## cubic InP [F-43m]
HSE06+D3 results
static k value: 11.5
observed: static permittivity = 12.6 (cubic)

## monoclinic Ge2P2Sr3 [P2_1/m], (10-2)-oriented surface
r2SCAN+rVV10 results
electron work function: 2.26 eV

## TaNbV3Ge [P63mc]
r2SCAN results
volume per atom: 14.9 Å³ per atom

## cubic N4TaZr3 [Pm-3m]
r2SCAN results
magnetization M: 0.00 μB per atom